Calculated properties

* KZrS2F (P2_1/m): r²SCAN+rVV10 magnetic moment 0.00 μB/atom
* zirconium aluminum germanide (ZrAl2Ge) (I4/mmm): OFR2 magnetic moment 0.00 μB/atom
* Mg2Pt3Sn2 intermetallic (R3m): r2SCAN meta-GGA magnetic moment 0.00 μB/atom
* Li2MnB5O10 (P21/c): r²SCAN+U (remark: the magnetic order is undecided) magnetic moment 0.00 μB/atom
* ZrSi2O6 (C2/c): HSE06 hybrid DFT magnetic moment 0.00 μB/atom
* barium manganese oxide (Ba4Mn3O10) (Cmce): r²SCAN+U magnetic moment 0.00 μB/atom
* half-Heusler ScPdBi: SCAN magnetic moment 0.00 μB/atom
* ordered In0.75Al0.25P (P-43m): r2SCAN meta-GGA magnetic moment 0.00 μB/atom
* CdGa2SiAs4 (I-42m): r2SCAN meta-GGA magnetic moment 0.00 μB/atom
* Ca3C3Br2 (Cmcm): r2SCAN meta-GGA magnetic moment 0.00 μB/atom
* wolframite-type zinc molybdate: r2SCAN meta-GGA magnetic moment 0.00 μB/atom
* Sn3Se3S (P21/m): r2SCAN meta-GGA magnetic moment 0.00 μB/atom
* nickel ultraphosphate (NiP4O11) (P2_1/c): r²SCAN+U+rVV10 (remark: the magnetic order is undecided) magnetic moment 0.12 μB/atom
* triiron phosphide (Fe3P) (I-4): r2SCAN meta-GGA magnetic moment 1.74 μB/atom [measured: saturation moment per atom = 1.35 μB]
* ZrTi2S (Cmcm): DFT (PBEsol) magnetic moment 0.00 μB/atom
* copper magnesium oxide (Cu6MgO8) (Fm-3m): r2SCAN meta-GGA (remark: the magnetic order is undecided) magnetic moment 0.13 μB/atom